Simulation summary

| Crystal | Space group | Case | Theory | Remark | Result |
|---|---|---|---|---|---|
| intermetallic Al3Ir | P63/mmc | freestanding [0001]-oriented nanowire, 0.63 nm in diameter,, modeled as a periodic Al12Ir4 cell of 16 atoms | RPBE on rescaled r²SCAN geometries | this method missed its lab check on elements' work functions; partly reconstructed from the ideal cut; counted from a Fermi level inside its gap | Φ 4.33 eV |
| niobium metal | Im-3m | freestanding 1.17 nm thick membrane with (110) surface orientation, made, 5 atomic planes, ordered array of 6.4 H adatoms per nm² on the upper surface | r2SCAN meta-GGA | this method missed its lab check on elements' work functions | average work function of the top and bottom surfaces 4.50 eV |
| W(110) slab, initially bare, with N surface coverage of 10.6 atoms per square nanometre | - | simulation cell with a 0.85 nm² cross-section parallel to the surface | r²SCAN+rVV10 | a rebuilt layer, which a real surface needn't reach; this method missed its lab check on level shifts | WF 4.67 eV; work function change relative to the unmodified surface -0.27 eV |
| Au(111) slab, initially bare, with F surface coverage of 6.9 atoms per square nanometre | - | simulation cell with a 0.87 nm² cross-section parallel to the surface | rev-vdW-DF2//r²SCAN+rVV10 | a rebuilt layer, which a real surface needn't reach; r2SCAN+rVV10 missed its lab check on level shifts | WF 6.89 eV; work function change relative to the unmodified surface 1.45 eV |
| copper dialuminide | I4/mcm | freestanding 0.75 nm thick membrane with (101) surface orientation, made, atomic layers: 12, termination: Al on Cu (both surfaces), as-cut outer layer spacing: 0.34 Å, adsorbate: Cl (ordered, top surface), coverage: 4.3 atoms/nm² | RPBE on rescaled r²SCAN geometries | this method missed its lab check on elements' work functions | average work function of the top and bottom surfaces 4.54 eV |
| palladium monosilicide | Pnma | freestanding 1.21 nm thick membrane with (010) surface orientation, made, thickness of 7 atomic planes | RPBE on rescaled r²SCAN geometries | this method missed its lab check on elements' work functions | Φ 4.52 eV |
| adlayer of cod on Al/Cu-terminated η2-CuAl(001) (axes b < c < a) | - | 1.23 nm² cell, cod: 1,5-cyclooctadiene | rev-vdW-DF2 | - | work function Φ at 0.8 nm⁻² 4.24 eV; q_Bader per adsorbate (average, 0.8 nm⁻²) -1.31 e; work function Φ at 1.6 nm⁻² 4.37 eV; q_Bader per adsorbate (average, 1.6 nm⁻²) -1.30 e; work function Φ at 2.4 nm⁻² 4.53 eV; q_Bader per adsorbate (average, 2.4 nm⁻²) -1.28 e |
| OsAl | Pm-3m | free-standing 0.96 nm diameter [100] nanowire, 16 atoms per repeat, as Al8Os8 | RPBE on rescaled r²SCAN geometries | this method missed its lab check on elements' work functions; partly reconstructed from the ideal cut | Φ 4.10 eV |
| F adatom overlayer on Al/Ru-terminated RuAl(110) | - | 1.01 nm² of surface per periodic cell | rev-vdW-DF2 | - | work function Φ at 1.0 nm⁻² 4.98 eV; q_Bader per adsorbate (average, 1.0 nm⁻²) -0.92 e; work function Φ at 3.9 nm⁻² 5.16 eV; q_Bader per adsorbate (average, 3.9 nm⁻²) -0.91 e; work function Φ at 5.9 nm⁻² 5.22 eV; q_Bader per adsorbate (average, 5.9 nm⁻²) -0.90 e |
| initially bare Ru(10-10), after adsorbing 8.7 S per nm² | - | 0.92 nm² cell | r²SCAN+rVV10 | r2SCAN+rVV10's magnetism here may be an artefact; this method missed its lab check on level shifts | WF 5.31 eV; work function change relative to the unmodified surface 0.45 eV |
| intermetallic Os2Al3 | I4/mmm | freestanding 1.88 nm thick membrane with (101) surface orientation, made, atomic layers: 31, termination: Al on both faces, as-cut spacing to next Al layer: 0.59 Å | PBEsol on rescaled r²SCAN geometries | this method missed its lab check on elements' work functions | Φ 4.00 eV |
| Al3Hf | I4/mmm | free-standing 0.77 nm diameter [001] nanowire, D022 structure, 24 atoms per repeat, as Al18Hf6 | r2SCAN meta-GGA | this method missed its lab check on elements' work functions; partly reconstructed from the ideal cut; magnetic here, unlike the bulk, perhaps spuriously | Φ 3.78 eV |
| TaAs | I41md | free-standing 0.59 nm thick (001) film, 4 atomic layers, unlike faces with the top one Ta-terminated, with 8.4 N atoms/nm² adsorbed in an ordered layer on the top face | r2SCAN meta-GGA | this method missed its lab check on elements' work functions | average work function of the top and bottom surfaces 5.97 eV |
| ruthenium silicide (Ru2Si) | Pnma | freestanding [001]-oriented nanowire, 0.58 nm in diameter,, modeled as a periodic Ru10Si5 cell of 15 atoms | PBEsol on rescaled r²SCAN geometries | this method missed its lab check on elements' work functions; partly reconstructed from the ideal cut | Φ 4.63 eV |